Formula	Space group	Method	Remark	Result
BaSr2GaO4F	#140	HSE	-	theoretical Eg^dir 5.86 eV; theoretical E_gap with SO coupling 5.75 eV
Nb10Ga6C (niobium gallium carbide)	#162	r²SCAN	-	DOS at the Fermi level 0.61 per eV per atom
Au-Zn-Al-Sn compound Au4Zn2AlSn	#166	r²SCAN	-	(ρλ)_max (worst transport axis) 9.74 ×10⁻¹⁶ Ω m²
BaAg2Pa2S7	I4/mmm	r²SCAN with spin–orbit coupling	-	valence-band spin splitting 0.00 meV; α (VB spin splitting) 0.00 eV Å; spin splitting ΔCB 0.00 meV; conduction-band spin-splitting coefficient α 0.00 eV Å
Sr-Rh-Ga compound SrRhGa11	#12	r²SCAN	-	ΔHf -0.19 eV atom⁻¹
Ba-Sr-In compound BaSr2In	#71	r²SCAN	-	number of interstitial electrons per formula unit 0.03
Y-Hf-Zn compound Y4HfZn5	#123	r²SCAN	-	mean atomic volume 21.5 Å^3/atom
Sc4Co3Ir	Pmmm	r²SCAN	-	elastic tensor component C11 228 GPa; elastic tensor component C12 65.8 GPa; elastic tensor component C13 60.9 GPa; elastic tensor component C22 208 GPa; elastic tensor component C23 76.1 GPa; elastic tensor component C33 200 GPa
Mn5GeB2	#140	r²SCAN	-	magnetization M 1.33 μ_B/atom
La-Rh-In-Al compound La3RhIn2Al3	#189	r²SCAN	metallic, and in good metals electrons carry most of the heat	ratio of bulk modulus to shear modulus 1.91; longitudinal sound velocity vL 4.25 km/s; sound velocity vT (shear mode) 2.36 km/s; mean sound speed 2.63 km/s; Debye temperature TD 269 K; κ_min 0.59 W m⁻¹ K⁻¹
Sr8MgPt2	C2/m	r²SCAN	-	(ρλ)_max (worst transport axis) 38.3 ×10⁻¹⁶ Ω m²
La2Sc3Ge4 (lanthanum scandium germanide)	#14	r²SCAN	-	5d orbital population per La atom (occupied states) 2.2; EF-referenced center of mass of the occupied La 5d partial DOS -2.32 eV; 4f orbital population per La atom (occupied states) 0.2; EF-referenced center of mass of the occupied La 4f partial DOS -1.51 eV; 3d orbital population per Sc atom (occupied states) 1.7; EF-referenced center of mass of the occupied Sc 3d partial DOS -1.63 eV
C6H8N4O2	#14	r²SCAN+rVV10	-	hole effective mass at 3 degrees from the direction perpendicular to the bc plane 1.3 m₀; b-axis hole effective mass 3.5 m₀; mh* (3° from c) 4.2 m₀
LaMg2GeSi	#107	r²SCAN	-	DOS at the Fermi level 0.44 per eV per atom
CaMg6Zr	P4/mmm	r²SCAN	-	modulus of elasticity in shear 24.9 GPa; Young's modulus E 62.2 GPa; Poisson's ratio ν 0.25; theoretical density 2.37 g/cm3; bulk modulus of elasticity 41.1 GPa; AU 2.4
YSc2CuAl3Ge2	#38	r²SCAN	-	Y-4d N(EF) per eV per Y atom 0.58; Sc-3d N(EF) per eV per Sc atom 0.74; Cu-3d N(EF) per eV per Cu atom 0.14; Al-3p N(EF) per eV per Al atom 0.21; Ge-4s N(EF) per eV per Ge atom 0.021; Ge-4p N(EF) per eV per Ge atom 0.23